trigonal Ti₁₀Si₇ (P3̄1m), neutral interstitial Si, 34-atom cell / r2SCAN / density of electronic states g(E) within roughly 0.4 eV on either side of the Fermi level: 0.615 states/eV per atom
monoclinic Ni₅Pt₂Fe₂Mn (C2/m), Co incorporated on the Fe sublattice, 1 in 6 / HSE06 / density of electronic states g(E) within roughly 0.4 eV on either side of the Fermi level: 0.290 states/eV per atom / spin polarization near the Fermi level: -33.30 % / M_tot per cell: 44.16 μB / maximum site-projected spin moment: 3.852 μB
cubic GaFe₂Ru (F4̄3m), neutral Ru-site vacancy, 32-atom cell / WC / density of electronic states g(E) within roughly 0.4 eV on either side of the Fermi level: 1.037 states/eV per atom / spin polarization near the Fermi level: -7.59 % / M_tot per cell: 40.4 μB / maximum site-projected spin moment: 2.679 μB
orthorhombic Ni₄CoFe (Pmm2), neutral interstitial H, 36-atom cell / r2SCAN / density of electronic states g(E) within roughly 0.4 eV on either side of the Fermi level: 0.800 states/eV per atom / spin polarization near the Fermi level: -66.15 % / M_tot per cell: 45.3 μB / maximum site-projected spin moment: 3.037 μB
tetragonal AlCuCr (P4/nmm), Zn incorporated on the Al sublattice, 1 in 8 / WC / density of electronic states g(E) within roughly 0.4 eV on either side of the Fermi level: 0.467 states/eV per atom
monoclinic TiNb₃Hf₃C₇ (Cm) / HSE06 / density of electronic states g(E) within roughly 0.4 eV on either side of the Fermi level: 0.201 states/eV per atom
monoclinic Co₂MoTi₃Si₂Ge (Pm) / PBEsol / density of electronic states g(E) within roughly 0.4 eV on either side of the Fermi level: 0.572 states/eV per atom
tetragonal Ni₂ZrSi₂ (I4/mmm), Sn incorporated on the Si sublattice, 1 in 10 / PBEsol / density of electronic states g(E) within roughly 0.4 eV on either side of the Fermi level: 0.603 states/eV per atom
tetragonal NbZr₅CN₅ (P4/mmm), neutral Zr-site vacancy (next to 1 C and 5 N), 48-atom cell / PBEsol / density of electronic states g(E) within roughly 0.4 eV on either side of the Fermi level: 0.282 states/eV per atom
tetragonal Bi₃La₇N₂ (I4/mmm), P incorporated on the Bi sublattice (9-fold site), 1 in 6 / HSE06 / density of electronic states g(E) within roughly 0.4 eV on either side of the Fermi level: 0.594 states/eV per atom
tetragonal PtCoW₂ (I4/mmm) / r2SCAN / density of electronic states g(E) within roughly 0.4 eV on either side of the Fermi level: 0.662 states/eV per atom
hexagonal Rh₆CaGe₃Sb (P6̄m2), neutral Rh-site vacancy (11-fold site), 33-atom cell / r2SCAN / density of electronic states g(E) within roughly 0.4 eV on either side of the Fermi level: 0.385 states/eV per atom
orthorhombic NiPtMoV (Pmmm) / vdW-DF / density of electronic states g(E) within roughly 0.4 eV on either side of the Fermi level: 0.895 states/eV per atom
CsCl-type RuSi, Ca incorporated on the Ru sublattice, 1 in 16 / PBEsol / density of electronic states g(E) within roughly 0.4 eV on either side of the Fermi level: 0.252 states/eV per atom
hexagonal Ga₃PtNb₂ (P6₃/mmc), neutral Pt-site vacancy, 36-atom cell / PBEsol / density of electronic states g(E) within roughly 0.4 eV on either side of the Fermi level: 0.416 states/eV per atom
Ti4AlCN2 (P63/mmc), P substituting for N, 25% P / r2SCAN / density of electronic states g(E) within roughly 0.4 eV on either side of the Fermi level: 0.411 states/eV per atom